DFT results

Compound; System; Method; Remark; Result
the reaction CH3CH2OH* → CH2CH2OH* + H* on Ru(0001) precovered with 2.9 CH2CHCH2 per nm²; 1.02 nm² cell; RPBE//rev-vdW-DF2; -; transition-state energy relative to the separately adsorbed products 0.87 eV
vacancy-compensated Eu-doped Pca2₁ HfO2, Eu on 18.8% of cation sites and vacancies on 4.69% of O sites; stress-free, one quasi-random Hf26Eu6O61 cell; HSE06 on r²SCAN+rVV10 geometries; "not checked against measurements; the polar phase is strongly distorted; a more distorted form of the stress-free polar phase is lower; 4f levels left out"; theoretical energy gap (counting any defect levels) 5.58 eV
amorphous In-Ga-O with In:Ga = 2:1; "In atom (bonded to 5 O; 3.37 Å from the defect) at interstitial H (charge -1; as H on metal; nearest metals Ga at 1.7 Å, In at 1.9 Å, Ga at 3.0 Å, In at 3.2 Å and In at 3.4 Å)"; HSE06 on r²SCAN geometries; "such values missed their lab check, which had only other elements; a learned potential made the glass; the structure isn't a minimum in HSE06; usually not the lowest form at this charge"; nuclear quadrupole interaction constant C_Q(¹¹⁵In) 121 MHz
corundum (Al2O3); sodium incorporated on the aluminum sublattice (NaAl), charge -1, spin 1/2, about C1 symmetry, nucleus: Al with 6 O at 1.84 to 2.01 Å, 1.87 Å from the atom with the most spin; HSE06; -; "²⁷Al nuclear quadrupole coupling constant (NQCC) -2.09 MHz; quadrupolar asymmetry parameter η_Q 0.49; Voronoi spin population of the atom -0.004 electrons; l = 0 projected spin population in the atom's PAW sphere -0.002 electrons; p-orbital spin population in the atom's PAW sphere -0.004 electrons; integrated d spin density inside the atomic PAW sphere -0.001 electrons"